DFT results

Compound; Symmetry; Theory; Result
In2Al2PSb3; P3m1; DFT-PBEsol; "shear modulus (Hill average) 25.27 GPa; Young's modulus (Hill average) 65.34 GPa; elastic constant C11 88.38 GPa; elastic constant C12 38.09 GPa; elastic constant C13 27.93 GPa; elastic constant C33 108.1 GPa"
K2CuI (potassium copper iodide); Cmcm; PET-MAD-S 1.6 (machine-learned potential); "shear modulus (Hill average) 7.34 GPa; Young's modulus (Hill average) 17.67 GPa; Poisson's ratio (Hill average) 0.203; longitudinal speed of sound in a polycrystal 2.644 km/s; transverse speed of sound in a polycrystal 1.614 km/s; elastic Debye temperature 155.7 K"